Relaxed structures from a DFT study of an ordered monolayer of the phosphonic acid C7H9O3P (R-PO(OH)2 → RPO3H* + H*, R = benzyl, H* on a surface anion) on bare monoclinic ZrO2(-111)

They can include metastable forms, forms that only their symmetry keeps from distorting, and reference structures, such as a clean host or a free molecule. Many lattices were held, and may come from another functional. Learned potentials proposed many of the starting structures, and made any amorphous part.

A slab (14 C, 18 H, 30 O, 2 P and 12 Zr atoms), relaxed in rev-vdW-DF2 with the first 12 atoms held:
76
Lattice="6.3199 3.705 0 -5.6504 3.705 0 0 0 36" pbc="T T F"
O -3.968 3.232 1
O 5.032 4.147 1.446
O -1.214 4.237 1.537
Zr -2.443 2.347 1.899
O 2.582 4.364 1.926
O 1.8 2.027 2.142
Zr 3.832 2.599 2.155
Zr 0.589 0.353 2.428
Zr 0.657 3.833 2.431
O 0.226 5.848 2.948
O -0.562 2.257 3.149
O -3.377 3.098 3.498
O 3.756 2.931 4.143
O 1.039 3.894 4.529
O 0.256 0.315 4.747
Zr -0.112 5.777 5.072
Zr -0.27 2.299 5.345
O -1.39 4.168 5.299
O -2.237 1.725 5.539
Zr -3.36 3.555 5.509
Zr 2.816 3.853 5.771
O 1.811 1.862 6.123
O 1.649 5.684 6.291
O 4.573 3.011 6.645
O -0.308 2.617 7.418
O -3.04 3.53 7.738
O 2.505 3.778 7.89
Zr 1.467 1.726 8.251
O -0.013 5.146 8.533
Zr 1.958 5.718 8.494
O 0.223 0.132 8.614
Zr 4.521 3.225 8.695
Zr -1.263 3.63 9.032
O -2.396 5.439 9.309
O -2.313 1.59 9.407
O 0.545 2.742 9.825
H 3.815 5.288 10.383
O 1.691 5.577 10.598
H 0.71 2.723 10.798
O 5.176 3.175 10.995
O -1.621 3.66 11.145
P 0.908 6.471 11.566
H 4.576 4.321 11.815
O -4.508 4.007 11.856
H 0.696 1.183 12.203
O 4.098 5.151 12.2
P -1.353 2.771 12.371
O 0.133 2.453 12.525
H 0.281 4.617 12.896
C 0.756 5.58 13.129
H 3.845 2.936 13.261
H 1.798 5.324 13.391
H -2.024 4.659 13.579
H -3.116 3.332 13.827
C -2.043 3.583 13.826
C 4.399 3.03 14.198
C 0.073 6.28 14.28
H 0.475 2.581 14.679
C -1.455 3.395 15.213
H 2.724 3.92 15.222
C 3.761 3.585 15.309
C -0.167 2.92 15.493
C 0.736 6.399 15.509
H 1.76 6.026 15.605
H -3.251 4.222 16.084
C -2.252 3.825 16.288
C 4.434 3.697 16.525
C 0.101 6.951 16.622
C 0.302 2.876 16.809
H 1.314 2.508 17.003
H 3.937 4.14 17.392
C -1.786 3.776 17.6
H 0.64 7.027 17.57
C -0.5 3.3 17.867
H -2.426 4.124 18.416
H -0.126 3.266 18.893

A slab (14 C, 18 H, 30 O, 2 P and 12 Zr atoms), relaxed in rev-vdW-DF2 with the first 12 atoms held:
76
Lattice="6.3199 3.705 0 -5.6504 3.705 0 0 0 36" pbc="T T F"
O -3.968 3.232 1
O 5.032 4.147 1.446
O -1.214 4.237 1.537
Zr -2.443 2.347 1.899
O 2.582 4.364 1.926
O 1.8 2.027 2.142
Zr 3.832 2.599 2.155
Zr 0.589 0.353 2.428
Zr 0.657 3.833 2.431
O 0.226 5.848 2.948
O -0.562 2.257 3.149
O -3.377 3.098 3.498
O 3.779 2.998 4.14
O 1.056 3.925 4.525
O 0.246 0.326 4.749
O -1.409 4.172 5.148
Zr -0.109 5.789 5.077
Zr -0.273 2.333 5.335
Zr -3.363 3.605 5.493
O -2.202 1.738 5.67
Zr 2.815 3.85 5.781
O 1.783 1.911 6.092
O 1.665 5.693 6.316
O 4.495 2.847 6.674
O -0.163 2.999 7.388
O -2.97 3.677 7.614
O 2.483 3.838 7.929
O 0.155 0.21 8.112
Zr 1.514 1.784 8.255
Zr 2.134 5.866 8.437
Zr 4.547 3.452 8.682
Zr -1.278 3.592 8.995
O -2.236 1.718 9.133
O -2.247 5.488 9.167
O 0.289 5.231 9.284
O 0.391 2.552 9.852
O -3.991 3.521 10.172
H 0.183 5.556 10.222
H 0.704 2.269 10.754
O 5.167 3.285 10.884
O -1.772 3.741 11.289
H 2.448 3.089 11.531
P -3.308 4.031 11.476
O 2.871 4.071 11.524
O 1.978 1.782 11.759
H -1.486 2.441 11.92
P 4.358 3.9 12.021
O -1.37 1.557 12.479
H 1.262 6.971 12.732
H 2.551 5.785 12.828
C -3.979 3.151 12.904
H -1.736 5.613 13.222
C 4.328 2.884 13.523
H 1.646 3.63 13.598
H -0.284 6.41 13.844
C -3.619 3.701 14.265
H -1.662 2.785 14.378
H 0.167 1.063 14.463
C 2.178 3.842 14.528
C 3.532 3.498 14.66
C -2.404 3.394 14.897
C 1.096 0.773 14.962
H 0.438 4.709 15.454
C 1.49 4.439 15.584
C 4.153 3.712 15.899
H 5.2 3.425 16.032
C -2.159 3.819 16.203
C 1.333 1.177 16.276
H -1.216 3.553 16.687
H 0.58 1.769 16.804
C 2.125 4.67 16.804
C -3.119 4.55 16.905
C 3.457 4.286 16.963
H 1.585 5.148 17.626
H 3.966 4.448 17.917
H -2.927 4.871 17.932

A slab (14 C, 18 H, 30 O, 2 P and 12 Zr atoms), relaxed in rev-vdW-DF2 with the first 12 atoms held:
76
Lattice="6.3199 3.705 0 -5.6504 3.705 0 0 0 36" pbc="T T F"
O -3.968 3.232 1
O 5.032 4.147 1.446
O -1.214 4.237 1.537
Zr -2.443 2.347 1.899
O 2.582 4.364 1.926
O 1.8 2.027 2.142
Zr 3.832 2.599 2.155
Zr 0.589 0.353 2.428
Zr 0.657 3.833 2.431
O 0.226 5.848 2.948
O -0.562 2.257 3.149
O -3.377 3.098 3.498
O 3.753 2.93 4.142
O 1.037 3.891 4.525
O 0.257 0.314 4.745
Zr -0.1 5.765 5.052
Zr -0.271 2.291 5.347
O -1.385 4.166 5.324
O -2.24 1.72 5.543
Zr -3.367 3.545 5.526
Zr 2.786 3.869 5.771
O 1.82 1.854 6.137
O 1.64 5.692 6.299
O 4.584 3.024 6.611
O -0.295 2.591 7.411
O -3.052 3.519 7.787
O 2.504 3.794 7.883
Zr 1.461 1.724 8.285
Zr 4.551 3.231 8.573
O 0.021 5.142 8.585
Zr 1.999 5.696 8.649
O -5.403 3.804 8.774
Zr -1.257 3.619 9.033
O -2.16 1.552 9.343
O -2.363 5.496 9.302
O 0.495 2.691 9.837
H 4.201 5.08 10.35
O 1.868 5.359 10.691
H 0.892 2.876 10.754
O -1.801 3.615 11.09
O 3.915 4.287 11.736
P 2.401 4.568 11.925
H 4.393 2.925 12.054
O 1.625 3.24 12.054
O -0.852 5.68 12.26
P -1.741 4.401 12.408
H 2.124 2.041 12.553
O -3.153 4.817 12.926
H -4.038 2.927 13.056
H -0.098 2.927 13.088
C 2.016 5.601 13.344
H 0.915 5.605 13.362
H -1.702 2.381 13.522
C -1.026 3.254 13.58
H 3.989 3.771 14.255
C 2.537 5.312 14.732
H 0.907 2.19 15.049
C -0.745 3.586 15.024
C 3.542 4.388 15.04
H -2.335 5.02 15.335
H 1.215 6.815 15.538
C 0.298 2.877 15.647
C -1.513 4.464 15.795
C 1.999 6.087 15.772
C 4.015 4.268 16.351
H 4.813 3.556 16.568
C 0.553 3.024 17.007
C 2.456 5.954 17.079
C -1.252 4.616 17.16
C 3.476 5.047 17.373
H 1.37 2.465 17.469
C -0.228 3.895 17.772
H -1.865 5.301 17.751
H -4.298 2.867 17.87
H 3.857 4.955 18.393
H -0.03 4.017 18.84

A slab (14 C, 18 H, 30 O, 2 P and 12 Zr atoms), relaxed in rev-vdW-DF2 with the first 12 atoms held:
76
Lattice="6.3199 3.705 0 -5.6504 3.705 0 0 0 36" pbc="T T F"
O -3.968 3.232 1
O 5.032 4.147 1.446
O -1.214 4.237 1.537
Zr -2.443 2.347 1.899
O 2.582 4.364 1.926
O 1.8 2.027 2.142
Zr 3.832 2.599 2.155
Zr 0.589 0.353 2.428
Zr 0.657 3.833 2.431
O 0.226 5.848 2.948
O -0.562 2.257 3.149
O -3.377 3.098 3.498
O 3.767 2.977 4.141
O 1.05 3.908 4.524
O 0.25 0.317 4.756
Zr -0.11 5.777 5.069
O -1.407 4.167 5.213
Zr -0.269 2.317 5.317
Zr -3.365 3.56 5.516
O -2.215 1.724 5.607
Zr 2.811 3.863 5.788
O 1.806 1.881 6.102
O 1.641 5.684 6.312
O 4.529 2.908 6.661
O -0.222 2.834 7.369
O -3.015 3.563 7.699
O 2.513 3.832 7.937
Zr 1.468 1.781 8.221
O 0.205 0.193 8.458
Zr 2.026 5.8 8.558
Zr 4.531 3.249 8.691
O 0.098 5.223 8.87
Zr -1.221 3.669 8.989
O -2.132 1.646 9.231
O -2.388 5.414 9.216
O 0.508 2.695 9.876
H -2.099 1.475 10.206
O 2.222 6.27 10.61
H 0.762 2.252 10.728
O 4.46 3.467 10.931
O -1.87 3.641 11.148
P -3.349 3.466 11.631
O 1.525 1.07 11.84
H -0.769 4.606 11.985
P 4.786 3.048 12.357
O -0.189 5.319 12.412
H 0.314 0.687 12.475
H 2.514 3.544 12.916
H -2.579 1.729 12.982
O 5.774 4.046 13.02
C -3.284 2.546 13.185
H 2.033 5.809 13.295
H 2.983 1.925 13.37
C 3.315 2.974 13.413
H -0.855 2.44 14.39
C -2.865 3.229 14.467
C 3.467 3.393 14.858
H -4.795 4.125 14.863
H 1.469 4.213 14.925
C -1.577 3.015 14.978
H -0.189 6.309 15.148
C -3.788 3.945 15.245
C 2.387 4.021 15.492
C 4.621 3.13 15.606
C -1.238 3.455 16.258
C -3.444 4.392 16.522
H -0.24 3.247 16.652
C 2.468 4.408 16.83
C 4.708 3.524 16.94
C -2.176 4.131 17.041
H 1.471 1.236 17.117
H 1.622 4.916 17.299
H 5.626 3.323 17.501
C 3.636 4.171 17.556
H -1.914 4.467 18.047
H 3.713 4.497 18.596

A slab (7 C, 9 H, 27 O, 1 P and 12 Zr atoms), relaxed in rev-vdW-DF2 with the first 12 atoms held:
56
Lattice="6.3199 3.705 0 -5.6504 3.705 0 0 0 36" pbc="T T F"
O -3.968 3.232 1
O 5.032 4.147 1.446
O -1.214 4.237 1.537
Zr -2.443 2.347 1.899
O 2.582 4.364 1.926
O 1.8 2.027 2.142
Zr 3.832 2.599 2.155
Zr 0.589 0.353 2.428
Zr 0.657 3.833 2.431
O 0.226 5.848 2.948
O -0.562 2.257 3.149
O -3.377 3.098 3.498
O 3.755 2.947 4.137
O 1.041 3.891 4.527
O 0.258 0.318 4.753
Zr -0.112 5.779 5.075
Zr -0.265 2.304 5.332
O -1.39 4.165 5.288
O -2.225 1.725 5.544
Zr -3.359 3.544 5.512
Zr 2.815 3.863 5.772
O 1.82 1.863 6.123
O 1.655 5.68 6.292
O 4.543 2.998 6.623
O -0.281 2.661 7.421
O -3.016 3.499 7.751
O 2.517 3.817 7.936
Zr 1.485 1.7 8.229
O 0.205 0.136 8.511
O -0.01 5.166 8.479
Zr 1.954 5.751 8.561
Zr 4.489 3.262 8.682
Zr -1.191 3.648 9.025
O -2.405 5.405 9.285
O -2.316 1.697 9.54
O 0.483 2.545 9.859
H 4.056 5.15 10.489
O 1.531 5.569 10.649
H 0.751 2.72 10.782
O 5.008 3.201 10.77
O -0.699 4.379 11.136
P 0.116 5.672 11.313
H -3.341 3.004 12.544
H -2.357 5.256 12.484
C 2.268 1.434 12.829
C -3.943 3.865 12.847
C 0.397 6.031 13.077
C 1.504 2.542 13.194
H 1.963 3.534 13.169
C -5.286 3.684 13.2
H 1.035 5.245 13.505
C -0.395 1.098 13.568
C 0.171 2.373 13.576
H -0.578 5.996 13.589
H -1.447 0.966 13.843
H -0.441 3.232 13.858

A slab (7 C, 9 H, 27 O, 1 P and 12 Zr atoms), relaxed in rev-vdW-DF2 with the first 12 atoms held:
56
Lattice="6.3199 3.705 0 -5.6504 3.705 0 0 0 36" pbc="T T F"
O -3.968 3.232 1
O 5.032 4.147 1.446
O -1.214 4.237 1.537
Zr -2.443 2.347 1.899
O 2.582 4.364 1.926
O 1.8 2.027 2.142
Zr 3.832 2.599 2.155
Zr 0.589 0.353 2.428
Zr 0.657 3.833 2.431
O 0.226 5.848 2.948
O -0.562 2.257 3.149
O -3.377 3.098 3.498
O 3.761 2.947 4.149
O 1.046 3.917 4.527
O 0.24 0.29 4.755
Zr -0.117 5.774 5.08
Zr -0.274 2.301 5.305
O -1.4 4.161 5.255
Zr -3.359 3.555 5.51
O -2.233 1.719 5.561
Zr 2.823 3.827 5.808
O 1.783 1.865 6.05
O 1.661 5.665 6.338
O 4.537 2.939 6.677
O -0.228 2.708 7.375
O -3.07 3.749 7.724
O 2.406 3.625 7.959
Zr 1.419 1.747 8.218
Zr 1.954 5.702 8.494
O -2.251 1.62 8.657
O -5.452 3.819 8.685
Zr 4.514 3.301 8.753
O -0.055 5.13 8.763
Zr -1.3 3.46 9.022
O -2.49 5.328 9.649
O 0.481 2.62 9.915
H 3.049 1.869 10.592
O 2.154 5.412 10.579
H 0.35 2.232 10.801
O 4.244 3.912 10.845
O -1.935 2.825 11.019
P 3.546 5.241 11.248
H 0.521 4.753 12.941
C 3.216 5.068 13.028
H -0.765 2.678 13.223
C 1.041 3.817 13.168
C 0.317 2.636 13.315
C 2.435 3.809 13.263
H 2.655 5.957 13.351
C 0.975 1.424 13.541
C 3.092 2.594 13.501
H 0.402 0.498 13.644
C 2.37 1.409 13.637
H 4.183 2.579 13.568
H 4.174 5.037 13.568
H -2.746 4.181 13.824

A slab (7 C, 9 H, 27 O, 1 P and 12 Zr atoms), relaxed in rev-vdW-DF2 with the first 12 atoms held:
56
Lattice="6.3199 3.705 0 -5.6504 3.705 0 0 0 36" pbc="T T F"
O -3.968 3.232 1
O 5.032 4.147 1.446
O -1.214 4.237 1.537
Zr -2.443 2.347 1.899
O 2.582 4.364 1.926
O 1.8 2.027 2.142
Zr 3.832 2.599 2.155
Zr 0.589 0.353 2.428
Zr 0.657 3.833 2.431
O 0.226 5.848 2.948
O -0.562 2.257 3.149
O -3.377 3.098 3.498
O 3.761 2.953 4.141
O 1.04 3.91 4.524
O 0.246 0.301 4.753
Zr -0.115 5.784 5.092
Zr -0.272 2.304 5.306
O -1.392 4.166 5.268
Zr -3.355 3.551 5.511
O -2.227 1.727 5.564
Zr 2.816 3.847 5.78
O 1.797 1.873 6.06
O 1.671 5.671 6.321
O 4.53 2.991 6.652
O -0.27 2.642 7.398
O -3.019 3.667 7.722
O 2.446 3.693 7.946
Zr 1.448 1.715 8.178
O -5.448 3.818 8.482
O -0.077 5.133 8.537
Zr 1.982 5.714 8.529
Zr 4.523 3.381 8.726
Zr -1.207 3.528 9.044
O -2.323 1.661 9.206
O -2.537 5.336 9.567
O 0.448 2.444 9.87
H 3.079 1.823 10.528
O 1.56 5.537 10.611
H 0.62 2.672 10.804
O 4.987 3.11 10.784
O -0.659 4.299 11.153
P 0.161 5.603 11.29
H -3.211 2.858 12.652
H -2.152 5.073 12.77
C -3.811 3.733 12.922
C -3.216 4.992 12.977
C 0.484 5.948 13.047
C -5.179 3.59 13.178
C 1.675 2.419 13.28
H 2.163 3.397 13.313
H 1.128 5.149 13.442
C -0.286 1.023 13.482
C 0.308 2.284 13.537
H -0.471 5.918 13.592
H -1.36 0.92 13.665
H -0.303 3.158 13.768
